Relaxed structures from a DFT study of interstitial Mg at the 90° Shockley partial in Si (Fd-3m)

They can include metastable forms and reference structures, such as a clean host or a free molecule. Learned potentials proposed many of the starting structures, and made any amorphous part.

The defect in the dipole's cell (MgSi576, charge +1, net moment 1 μB), relaxed in r2SCAN:
577
Lattice="18.8433 -18.9121 -0.0004 21.0148 18.9121 -0.0003 0 0 15.3992" pbc="T T T"
Si 16.46 -12.981 0.044
Si 23.085 -12.991 0.043
Si 18.675 -12.198 0.037
Si 25.257 -12.159 0.036
Si 11.928 -9.851 0.03
Si 7.477 -6.658 0.05
Si 9.706 -5.789 0.045
Si 30.716 5.785 0.041
Si 32.945 6.661 0.047
Si 26.255 9.056 0.001
Si 28.495 9.855 0.031
Si 15.163 12.167 0.04
Si 21.757 12.21 0.038
Si 17.343 12.981 0.046
Si 23.972 12.998 0.046
Si 21.014 -16.15 0.097
Si 16.566 -15.339 0.086
Si 9.697 -3.373 0.065
Si 31.755 -2.878 0.131
Si 5.072 -2.749 0.105
Si 35.364 2.784 0.103
Si 8.651 2.897 0.126
Si 30.72 3.362 0.057
Si 4.346 3.569 0.098
Si 23.875 15.357 0.088
Si 19.436 16.166 0.098
Si 37.975 -0.389 0.18
Si 2.493 0.406 0.185
Si 17.272 15.329 0.159
Si 4.749 -0.392 0.255
Si 35.735 0.44 0.301
Si 31.298 -0.599 0.488
Si 9.097 0.619 0.528
Si 11.364 0.629 1.423
Si 29.04 -0.611 1.455
Si 15.741 -0.395 1.693
Si 24.644 0.41 1.727
Si 26.421 -3.588 1.816
Si 13.147 -3.474 1.823
Si 19.89 -3.541 1.833
Si 28.635 -2.896 1.798
Si 15.446 -2.741 1.819
Si 22.123 -2.734 1.828
Si 22.391 -0.383 1.773
Si 18.001 0.397 1.759
Si 18.283 2.746 1.818
Si 24.963 2.753 1.831
Si 11.778 2.911 1.783
Si 27.264 3.486 1.838
Si 13.992 3.596 1.803
Si 20.518 3.552 1.832
Si 14.053 5.935 1.844
Si 15.293 -9.836 1.927
Si 21.945 -9.843 1.918
Si 28.518 -9.798 1.867
Si 17.525 -9.053 1.917
Si 24.141 -9.037 1.909
Si 30.732 -6.791 1.867
Si 17.555 -6.691 1.876
Si 24.157 -6.694 1.87
Si 13.083 -5.854 1.877
Si 19.787 -5.9 1.87
Si 26.362 -5.925 1.851
Si 20.629 5.912 1.869
Si 27.334 5.864 1.885
Si 16.259 6.703 1.866
Si 22.862 6.701 1.88
Si 9.687 6.798 1.86
Si 16.281 9.047 1.907
Si 22.899 9.063 1.918
Si 11.902 9.806 1.868
Si 18.478 9.849 1.918
Si 25.131 9.846 1.93
Si 17.704 -16.137 2.018
Si 19.901 -15.345 2.014
Si 13.091 -13.011 1.977
Si 19.79 -12.99 1.967
Si 15.319 -12.206 1.963
Si 21.987 -12.197 1.961
Si 10.813 -9.026 1.955
Si 10.827 -6.621 1.958
Si 32.909 -5.982 1.968
Si 6.321 -5.889 1.98
Si 32.847 -3.652 2.036
Si 6.249 -3.516 2.017
Si 34.974 -2.755 2.049
Si 8.469 -2.65 2.026
Si 31.954 2.659 2.019
Si 5.445 2.769 2.033
Si 34.175 3.529 2.015
Si 7.572 3.661 2.038
Si 7.509 5.993 1.967
Si 29.595 6.623 1.956
Si 29.61 9.029 1.956
Si 18.447 12.201 1.967
Si 25.109 12.217 1.966
Si 20.643 13.001 1.968
Si 20.544 15.357 2.018
Si 22.741 16.153 2.021
Si 1.428 -0.399 2.103
Si 39.038 0.416 2.101
Si 34.607 -0.409 2.196
Si 5.819 0.423 2.202
Si 8.095 -0.312 2.386
Si 32.322 0.318 2.353
Si 12.374 -0.305 3.419
Si 28.036 0.315 3.45
Si 25.742 -0.393 3.614
Si 14.666 0.406 3.592
Si 29.642 -3.747 3.743
Si 25.417 -2.737 3.732
Si 12.025 -2.647 3.74
Si 19.073 -0.398 3.694
Si 21.325 0.412 3.703
Si 14.997 2.75 3.72
Si 17.219 3.54 3.746
Si 10.776 3.758 3.734
Si 18.639 -9.839 3.846
Si 25.225 -9.823 3.838
Si 14.168 -9.046 3.847
Si 20.853 -9.046 3.838
Si 27.421 -9.049 3.795
Si 14.196 -6.666 3.807
Si 20.881 -6.688 3.798
Si 27.42 -6.729 3.778
Si 29.638 -6.051 3.779
Si 16.449 -5.901 3.796
Si 23.094 -5.885 3.791
Si 16.546 -3.538 3.752
Si 23.195 -3.529 3.753
Si 18.805 -2.749 3.753
Si 28.393 2.657 3.75
Si 21.604 2.763 3.755
Si 23.866 3.551 3.761
Si 17.323 5.897 3.787
Si 23.969 5.913 3.801
Si 10.78 6.063 3.773
Si 12.999 6.739 3.773
Si 19.538 6.698 3.799
Si 26.223 6.677 3.815
Si 13 9.059 3.794
Si 19.573 9.056 3.838
Si 15.197 9.833 3.836
Si 21.788 9.849 3.848
Si 21.018 -16.149 3.945
Si 16.562 -15.342 3.933
Si 16.46 -12.983 3.892
Si 23.087 -12.989 3.892
Si 18.676 -12.198 3.886
Si 25.259 -12.157 3.886
Si 11.929 -9.846 3.88
Si 7.477 -6.659 3.899
Si 9.706 -5.789 3.895
Si 9.697 -3.373 3.916
Si 35.365 2.766 3.945
Si 30.725 3.38 3.911
Si 4.35 3.571 3.947
Si 30.718 5.796 3.894
Si 32.947 6.669 3.895
Si 26.255 9.057 3.852
Si 28.495 9.854 3.881
Si 15.168 12.167 3.884
Si 21.759 12.209 3.887
Si 17.341 12.998 3.891
Si 23.974 12.996 3.896
Si 17.251 15.35 3.946
Si 23.879 15.356 3.938
Si 19.425 16.164 3.944
Si 31.769 -2.882 3.974
Si 5.075 -2.749 3.954
Si 37.959 -0.39 4.022
Si 2.508 0.408 4.027
Si 8.65 2.897 3.976
Si 4.757 -0.392 4.102
Si 35.703 0.412 4.078
Si 31.331 -0.602 4.363
Si 9.095 0.619 4.379
Si 29.069 -0.608 5.304
Si 11.362 0.629 5.273
Si 15.74 -0.395 5.543
Si 28.644 -2.891 5.642
Si 22.412 -0.383 5.617
Si 17.999 0.397 5.61
Si 24.677 0.406 5.566
Si 11.778 2.911 5.633
Si 28.519 -9.797 5.717
Si 30.733 -6.787 5.713
Si 17.557 -6.689 5.725
Si 24.161 -6.691 5.719
Si 13.084 -5.854 5.728
Si 19.789 -5.898 5.718
Si 26.367 -5.92 5.698
Si 26.428 -3.582 5.663
Si 13.146 -3.473 5.673
Si 19.894 -3.539 5.68
Si 15.445 -2.74 5.67
Si 22.129 -2.732 5.672
Si 18.283 2.746 5.669
Si 24.972 2.751 5.679
Si 27.273 3.481 5.685
Si 13.991 3.597 5.653
Si 20.519 3.552 5.684
Si 14.053 5.935 5.694
Si 20.63 5.911 5.721
Si 27.338 5.862 5.734
Si 16.258 6.704 5.716
Si 22.863 6.701 5.731
Si 9.688 6.799 5.71
Si 11.902 9.809 5.717
Si 13.094 -13.006 5.823
Si 19.793 -12.988 5.816
Si 15.322 -12.203 5.811
Si 21.99 -12.194 5.81
Si 15.295 -9.834 5.776
Si 21.948 -9.841 5.767
Si 17.527 -9.051 5.765
Si 10.814 -9.025 5.807
Si 24.143 -9.034 5.758
Si 10.827 -6.621 5.809
Si 32.913 -5.983 5.812
Si 6.321 -5.888 5.83
Si 7.51 5.993 5.817
Si 29.596 6.627 5.808
Si 16.281 9.048 5.756
Si 29.61 9.032 5.808
Si 22.899 9.064 5.769
Si 25.131 9.847 5.781
Si 18.478 9.852 5.767
Si 18.447 12.206 5.806
Si 25.11 12.217 5.817
Si 20.645 13 5.816
Si 17.71 -16.134 5.861
Si 19.906 -15.342 5.861
Si 32.856 -3.654 5.882
Si 6.249 -3.516 5.868
Si 34.983 -2.755 5.866
Si 8.469 -2.65 5.877
Si 1.443 -0.397 5.94
Si 39.062 0.422 5.92
Si 31.964 2.663 5.869
Si 5.444 2.769 5.883
Si 34.181 3.536 5.85
Si 7.572 3.662 5.888
Si 20.546 15.355 5.856
Si 22.742 16.152 5.868
Si 34.63 -0.408 6.011
Si 5.817 0.423 6.054
Si 8.094 -0.312 6.238
Si 32.356 0.328 6.216
Si 12.373 -0.304 7.269
Si 28.063 0.309 7.317
Si 14.665 0.406 7.442
Si 19.079 -0.398 7.54
Si 25.76 -0.393 7.468
Si 21.335 0.41 7.545
Si 27.421 -9.047 7.644
Si 20.882 -6.686 7.648
Si 27.419 -6.727 7.627
Si 29.638 -6.048 7.625
Si 16.451 -5.901 7.645
Si 23.096 -5.883 7.639
Si 29.643 -3.743 7.591
Si 16.549 -3.538 7.601
Si 23.194 -3.527 7.599
Si 18.809 -2.749 7.601
Si 25.414 -2.734 7.576
Si 12.024 -2.646 7.59
Si 14.997 2.75 7.57
Si 28.398 2.655 7.602
Si 21.607 2.761 7.604
Si 17.218 3.54 7.596
Si 23.869 3.548 7.609
Si 10.776 3.759 7.584
Si 17.324 5.897 7.636
Si 23.97 5.911 7.65
Si 10.78 6.064 7.623
Si 12.999 6.741 7.623
Si 19.537 6.701 7.649
Si 13 9.062 7.643
Si 16.467 -12.975 7.74
Si 23.087 -12.989 7.742
Si 18.681 -12.193 7.735
Si 25.259 -12.156 7.735
Si 11.931 -9.847 7.73
Si 18.641 -9.835 7.695
Si 25.225 -9.823 7.688
Si 14.169 -9.047 7.697
Si 20.855 -9.044 7.687
Si 14.197 -6.666 7.657
Si 9.706 -5.789 7.746
Si 30.72 5.796 7.744
Si 26.225 6.675 7.663
Si 32.95 6.666 7.745
Si 19.572 9.061 7.688
Si 26.256 9.055 7.701
Si 15.198 9.834 7.687
Si 21.787 9.851 7.698
Si 28.495 9.856 7.732
Si 15.167 12.169 7.73
Si 21.758 12.21 7.737
Si 17.344 12.989 7.739
Si 23.973 12.998 7.746
Si 21.016 -16.149 7.795
Si 16.577 -15.331 7.778
Si 7.476 -6.657 7.75
Si 9.697 -3.373 7.766
Si 31.772 -2.88 7.813
Si 5.073 -2.748 7.805
Si 38.021 -0.388 7.849
Si 35.804 0.455 7.818
Si 35.379 2.794 7.779
Si 8.65 2.897 7.826
Si 30.73 3.379 7.759
Si 4.348 3.57 7.797
Si 17.268 15.342 7.753
Si 23.876 15.357 7.788
Si 19.44 16.163 7.789
Si 2.498 0.407 7.879
Si 4.752 -0.392 7.954
Si 31.347 -0.601 8.2
Si 9.095 0.619 8.23
Si 11.362 0.629 9.124
Si 29.089 -0.595 9.194
Si 15.741 -0.395 9.391
Si 24.675 0.404 9.413
Si 26.364 -5.921 9.547
Si 26.413 -3.581 9.51
Si 13.147 -3.473 9.523
Si 19.896 -3.539 9.53
Si 28.622 -2.877 9.474
Si 15.447 -2.741 9.519
Si 22.131 -2.733 9.522
Si 22.411 -0.384 9.465
Si 18.002 0.396 9.456
Si 18.284 2.745 9.517
Si 24.972 2.75 9.528
Si 11.777 2.911 9.483
Si 27.273 3.48 9.534
Si 13.991 3.597 9.503
Si 20.52 3.551 9.531
Si 14.053 5.936 9.543
Si 15.296 -9.835 9.626
Si 21.946 -9.841 9.617
Si 28.519 -9.795 9.566
Si 17.527 -9.052 9.615
Si 24.141 -9.036 9.608
Si 30.731 -6.78 9.561
Si 17.557 -6.689 9.575
Si 24.158 -6.691 9.569
Si 13.084 -5.854 9.578
Si 19.79 -5.898 9.568
Si 20.63 5.911 9.569
Si 27.338 5.861 9.584
Si 16.259 6.703 9.566
Si 22.863 6.7 9.579
Si 9.688 6.8 9.56
Si 16.282 9.048 9.606
Si 22.899 9.063 9.618
Si 11.904 9.813 9.567
Si 25.131 9.847 9.63
Si 18.477 9.855 9.619
Si 17.707 -16.132 9.713
Si 19.904 -15.343 9.712
Si 13.098 -13.012 9.673
Si 19.792 -12.988 9.666
Si 15.324 -12.205 9.661
Si 21.989 -12.195 9.66
Si 10.814 -9.027 9.657
Si 10.827 -6.622 9.659
Si 32.918 -5.986 9.667
Si 6.321 -5.888 9.68
Si 32.837 -3.652 9.732
Si 6.248 -3.515 9.718
Si 35.004 -2.749 9.67
Si 8.468 -2.649 9.727
Si 34.728 -0.3 9.744
Si 31.967 2.671 9.721
Si 5.444 2.769 9.733
Si 34.187 3.527 9.7
Si 7.572 3.662 9.738
Si 7.51 5.994 9.666
Si 29.596 6.627 9.657
Si 29.61 9.032 9.657
Si 18.445 12.212 9.662
Si 25.109 12.217 9.666
Si 20.644 13.002 9.668
Si 20.543 15.357 9.712
Si 22.739 16.154 9.72
Si 1.434 -0.397 9.799
Si 39.049 0.424 9.785
Si 5.814 0.423 9.905
Si 32.387 0.334 10.029
Si 8.092 -0.311 10.089
Si 12.374 -0.304 11.118
Si 28.03 0.313 11.175
Si 25.739 -0.393 11.325
Si 14.667 0.406 11.291
Si 29.507 -3.786 11.443
Si 25.413 -2.736 11.434
Si 12.025 -2.646 11.439
Si 19.077 -0.398 11.388
Si 21.331 0.41 11.392
Si 14.998 2.75 11.419
Si 17.219 3.54 11.445
Si 10.776 3.759 11.434
Si 18.638 -9.84 11.545
Si 25.217 -9.83 11.538
Si 27.413 -9.061 11.494
Si 14.168 -9.048 11.547
Si 20.852 -9.047 11.537
Si 14.196 -6.667 11.507
Si 20.88 -6.689 11.498
Si 27.4 -6.744 11.479
Si 29.621 -6.084 11.481
Si 16.45 -5.901 11.495
Si 23.093 -5.885 11.49
Si 16.548 -3.538 11.45
Si 23.193 -3.529 11.452
Si 18.808 -2.749 11.45
Si 28.389 2.655 11.456
Si 21.606 2.761 11.452
Si 23.868 3.548 11.457
Si 17.324 5.897 11.486
Si 23.97 5.911 11.499
Si 10.78 6.064 11.473
Si 12.999 6.741 11.472
Si 19.538 6.7 11.497
Si 26.224 6.675 11.512
Si 13 9.061 11.493
Si 19.572 9.059 11.537
Si 15.199 9.83 11.536
Si 21.787 9.85 11.547
Si 21.013 -16.15 11.646
Si 16.568 -15.344 11.633
Si 16.46 -12.984 11.592
Si 23.084 -12.993 11.592
Si 18.676 -12.2 11.586
Si 25.255 -12.162 11.586
Si 11.93 -9.851 11.579
Si 7.476 -6.658 11.6
Si 9.706 -5.789 11.595
Si 9.697 -3.372 11.616
Si 35.362 2.784 11.645
Si 30.721 3.375 11.609
Si 4.346 3.568 11.648
Si 30.718 5.793 11.592
Si 32.949 6.66 11.595
Si 26.256 9.056 11.551
Si 28.495 9.855 11.582
Si 15.167 12.164 11.584
Si 21.758 12.21 11.587
Si 17.334 13.006 11.589
Si 23.973 12.998 11.596
Si 17.248 15.369 11.642
Si 23.876 15.358 11.638
Si 19.43 16.17 11.643
Si 31.624 -2.968 11.674
Si 5.072 -2.748 11.655
Mg 33.718 -1.549 11.727
Si 37.988 -0.386 11.717
Si 2.494 0.406 11.735
Si 8.65 2.898 11.676
Si 4.749 -0.392 11.806
Si 35.749 0.438 11.77
Si 31.222 -0.591 11.982
Si 9.095 0.62 12.079
Si 11.362 0.629 12.973
Si 28.991 -0.6 13.076
Si 15.742 -0.395 13.241
Si 22.397 -0.383 13.316
Si 18.002 0.396 13.306
Si 24.654 0.407 13.266
Si 11.778 2.911 13.332
Si 28.517 -9.797 13.417
Si 30.728 -6.788 13.42
Si 17.555 -6.691 13.425
Si 24.152 -6.697 13.421
Si 13.084 -5.855 13.427
Si 19.788 -5.9 13.418
Si 26.356 -5.929 13.403
Si 26.397 -3.591 13.375
Si 13.147 -3.474 13.372
Si 19.893 -3.541 13.38
Si 28.605 -2.89 13.373
Si 15.447 -2.741 13.369
Si 22.127 -2.733 13.373
Si 18.284 2.745 13.367
Si 24.965 2.751 13.379
Si 27.266 3.483 13.385
Si 13.992 3.597 13.352
Si 20.519 3.551 13.381
Si 14.054 5.936 13.392
Si 20.63 5.91 13.418
Si 27.335 5.862 13.434
Si 16.259 6.703 13.415
Si 22.863 6.701 13.428
Si 9.688 6.798 13.41
Si 11.903 9.807 13.417
Si 13.09 -13.018 13.527
Si 19.789 -12.991 13.517
Si 15.319 -12.21 13.512
Si 21.986 -12.198 13.511
Si 15.293 -9.839 13.476
Si 21.943 -9.844 13.468
Si 17.524 -9.055 13.466
Si 10.814 -9.028 13.505
Si 24.138 -9.04 13.459
Si 10.827 -6.622 13.507
Si 32.914 -5.992 13.513
Si 6.321 -5.888 13.53
Si 7.509 5.993 13.517
Si 29.595 6.624 13.507
Si 16.282 9.047 13.457
Si 29.61 9.03 13.507
Si 22.899 9.063 13.468
Si 25.131 9.847 13.479
Si 18.476 9.856 13.464
Si 18.444 12.214 13.507
Si 25.109 12.217 13.516
Si 20.643 13.002 13.517
Si 17.703 -16.135 13.568
Si 19.901 -15.345 13.563
Si 32.829 -3.659 13.594
Si 6.248 -3.515 13.567
Si 8.468 -2.649 13.576
Si 39.035 0.42 13.647
Si 31.953 2.645 13.557
Si 5.443 2.769 13.584
Si 34.172 3.519 13.561
Si 7.571 3.661 13.589
Si 20.54 15.357 13.562
Si 22.737 16.154 13.57
Si 35.015 -2.784 13.654
Si 1.425 -0.398 13.652
Si 34.674 -0.346 13.801
Si 5.814 0.423 13.755
Si 8.092 -0.311 13.938
Si 32.312 0.288 13.874
Si 12.375 -0.304 14.967
Si 27.973 0.321 15.033
Si 14.668 0.406 15.141
Si 19.074 -0.398 15.24
Si 25.7 -0.393 15.182
Si 21.326 0.411 15.247
Si 27.418 -9.052 15.345
Si 20.877 -6.69 15.349
Si 27.414 -6.733 15.33
Si 29.633 -6.058 15.334
Si 16.449 -5.902 15.345
Si 23.09 -5.887 15.342
Si 29.634 -3.756 15.299
Si 16.547 -3.539 15.3
Si 23.183 -3.532 15.306
Si 18.807 -2.75 15.301
Si 25.399 -2.739 15.292
Si 12.025 -2.646 15.289
Si 14.998 2.75 15.269
Si 28.379 2.655 15.306
Si 21.604 2.761 15.304
Si 17.219 3.54 15.295
Si 23.865 3.55 15.309
Si 10.776 3.758 15.283
Si 17.324 5.897 15.336
Si 23.968 5.912 15.349
Si 10.78 6.063 15.323
Si 12.999 6.739 15.322
Si 19.538 6.701 15.346
Si 13 9.059 15.344
Si 18.637 -9.839 15.396
Si 25.222 -9.826 15.388
Si 14.167 -9.05 15.397
Si 20.851 -9.048 15.388
Si 14.196 -6.668 15.356
Si 26.223 6.676 15.362
Si 19.572 9.061 15.385
Si 15.196 9.832 15.385
Si 21.787 9.85 15.397
